{"formula": "CaCo2P2", "case": "film, in (100) orientation,, thickness t ≈ 8 Å (ordered-cell indices)", "xc": "PBEsol+DMFT", "largest local d moment surviving at long times in the paramagnet [μ_B]": 0.316, "maximum short-time (τ = 0) d-shell moment [μ_B]": 1.420, "quasi-particle mass in units of the bare band mass": 1.401}
{"formula": "CaPdGe", "sg": "P21/c", "case": "(010) surface, 11.4 Å film", "xc": "hybrid DFT (HSE06)", "density of electronic states g(E) within roughly 0.2 eV on either side of the Fermi level [states/eV per atom]": 0.368}
{"formula": "tolovkite (IrSbS)", "sg": "P213", "case": "F-on-S substitution (FS), 1 in every 8 substituted", "xc": "DFT (r2SCAN)", "length of lattice vector a [angstrom]": 6.076, "average distance from the dopant site to its 4 nearest neighbors [angstrom]": 2.533, "relative change in volume per atom [%]": 0.147}
{"formula": "Zr5Pb3P", "sg": "P63/mcm", "case": "Se-on-P substitution (SeP), 1 in every 4 substituted", "xc": "MS1", "remark": "doubtful: it includes the strain energy of another functional's geometry", "substitutional energy [eV]": 0.40}
{"formula": "CaI2", "sg": "R-3m", "case": "neutral Ca interstitial, 36-atom cell", "xc": "r2SCAN+D3(BJ)", "remark": "doubtful", "total spin magnetic moment of the cell [μ_B]": 0.171, "largest local spin magnetic moment μ_spin [μ_B]": 0.025}
{"formula": "TiW3N4", "sg": "Imm2", "xc": "DFT (r2SCAN)", "E_f [eV/atom]": -0.71}
{"formula": "Mn2Fe", "sg": "C2/c", "xc": "DFT (r2SCAN)", "density of electronic states g(E) within roughly 0.2 eV on either side of the Fermi level [states/eV per atom]": 1.018}
{"formula": "Mn2FePtPd8", "sg": "Cm", "xc": "DFT (r2SCAN)", "density of electronic states g(E) within roughly 0.4 eV on either side of the Fermi level [states/eV per atom]": 0.677, "spin polarization around the Fermi energy [%]": -23.43, "largest local spin magnetic moment μ_spin [μ_B]": 4.226}
{"formula": "Y6GeTe3Se2(010)", "sg": "C2/m", "case": "film 12.4 angstroms in thickness", "xc": "WC", "electron work function [eV]": 2.61}
{"formula": "In2S2Se(001)", "sg": "C2/c", "case": "film 6.0 angstroms in thickness", "xc": "hybrid DFT (HSE06)", "calculated minimum direct band gap [eV]": 1.878}
{"formula": "NaTl2CrCl6(11-20)", "sg": "P-3m1", "case": "film 13.8 angstroms in thickness", "xc": "hybrid DFT (HSE06)", "average distance from each atom to its closest neighbor [angstrom]": 2.550, "slab thickness between the outermost nuclei [angstrom]": 13.68, "minimum nearest-neighbour distance [angstrom]": 2.324}
{"formula": "IrRh2Co4", "sg": "C2/m", "case": "Ni-on-Rh substitution (NiRh), 1 in every 10 substituted", "xc": "DFT (PBEsol)", "substitutional energy [eV]": -0.04}
{"formula": "Ir4Rh(110)", "sg": "I4/m", "case": "film 8.5 angstroms in thickness", "xc": "DFT (r2SCAN)", "surface energy γ [J/m²]": 3.38}
{"formula": "Y3Pd3Ag2(10-11)", "sg": "P63/mcm", "case": "film 11.0 angstroms in thickness", "xc": "DFT (PBEsol)", "average distance from each atom to its closest neighbor [angstrom]": 2.755, "slab thickness between the outermost nuclei [angstrom]": 9.829, "minimum nearest-neighbour distance [angstrom]": 2.680}
{"formula": "InGa4NAs4", "sg": "Cm", "xc": "DFT (PBEsol)", "volume per atom [Å3/atom]": 20.8}
{"formula": "ordered Ni4Zn1.5Hg1.5Ge", "sg": "Amm2", "xc": "OFR2", "remark": "doubtful: it includes the strain energy of another functional's geometry", "E_f [eV/atom]": 0.01}